[PBEsol ΔSCF on r2SCAN+rVV10 geometries] OH-terminated amorphous HfO2 (6.7 OH nm⁻²), C atom (bonded to H, 2 C and Hf; one of 5 alike) of intact adsorbed HfCp(NMe2)3, adsorbate coverage of 0.84 per nm² (remark: not checked against measurements; one small patch, and a learned potential made the glass; at best metastable, as a reacted form is lower; a bond of the surface opens): C 1s CLS (zero at C attached to H, 2 C and Hf in gas-phase Hf(C5H5)(NMe2)3) = -0.74 eV
[r2SCAN ΔSCF on r2SCAN+rVV10 geometries] a-SiO2 (4.1 Si-CH3/nm²), C atom (in a molecule with no bond to the surface; bonded to 3 C) of intact adsorbed benzaldehyde, adsorbate coverage of 0.69 per nm² (remark: not checked against measurements; one small patch, and a learned potential made the glass; at best metastable, as a reacted form is lower): core-level C 1s binding-energy shift (relative to C bonded to 3 C in gaseous benzaldehyde) = -1.07 eV, initial-state part of the C 1s shift (relative to C bonded to 3 C in gaseous benzaldehyde) = -0.19 eV, final-state (screening) part of the C 1s shift (relative to C bonded to 3 C in gaseous benzaldehyde) = -0.88 eV
[PBEsol ΔSCF on r2SCAN+rVV10 geometries] Mo(110) surface with a 1/2 ML (2×1) oxygen overlayer in threefold sites, C atom (in C2H8NSi; bonded to 3 H and N; one of 2 alike) of reacted SiH3(NMe2) (split into C2H8NSi (on Mo and O) and H (on Mo)), adsorbate coverage of 0.89 per nm² (remark: not checked against measurements; other products may be lower): core-level C 1s binding-energy shift (relative to C bonded to 3 H and N in gaseous SiH3(NMe2), after adding the adsorbate-free surface's work function) = -0.68 eV
[r2SCAN ΔSCF on r2SCAN+rVV10 geometries] (2×2)-O/Ru(0001) (0.25 ML, hcp hollow), C atom (bonded to H, C and N, and to Ru of the surface; one of 2 alike) of intact adsorbed 1,3-dimethylimidazol-2-ylidene, adsorbate coverage of 0.99 per nm² (remark: not checked against measurements; a bond of the surface opens): core-level C 1s binding-energy shift (relative to C bonded to H, C and N in gaseous IMe, after adding the adsorbate-free surface's work function) = -0.21 eV, initial-state part of the C 1s shift (relative to C bonded to H, C and N in gaseous IMe, after adding the adsorbate-free surface's work function) = 2.65 eV, final-state (screening) part of the C 1s shift (relative to C bonded to H, C and N in gaseous IMe, after adding the adsorbate-free surface's work function) = -2.86 eV